{"compound": "Zr5S8", "space_group": "R-3m", "method": "GFN1-xTB (tight binding)", "remark": "doubtful: it relaxed to a cell whose proportions differ from the given one's by over 8%", "min. optical phonon freq. at Γ (imag. as negative) [1/cm]": 41.01}
{"compound": "Tl₂MnF₄", "space_group": "I4/mmm", "method": "WC", "min. optical phonon freq. at Γ (imag. as negative) [1/cm]": -29.95}
{"compound": "M-Nb₂O₅", "space_group": "I4/mmm", "method": "GGA-PBEsol", "min. optical phonon freq. at Γ (imag. as negative) [1/cm]": -56.34}
{"compound": "Mn₂O₃", "space_group": "R3̄", "system": "(0001) biaxial strain, ε = -1%", "method": "r²SCAN", "min. optical phonon freq. at Γ (imag. as negative) [1/cm]": -69.69}